DFT results

| Crystal | System | Method | Remark | Core-level Co 2p3/2 binding-energy shift (relative to the substrate's own line) [eV] |
|---|---|---|---|---|
| Co(0001) (clean surface) | surface Co atom (bonded to 9 Co, and to Cl of the adsorbate; level with the adsorbate-free surface's top heavy atom; one of 3 alike) beside the adsorbed product of the step WCl5 → WCl4* + Cl*, adsorption density 1.19 nm⁻² | RPBE ΔSCF on r2SCAN+rVV10 geometries | its lab check passed, but had no case like this; the program warned about the relaxation's electronic state; the product may have lower forms; about the mean of a spin-split line | -0.23 |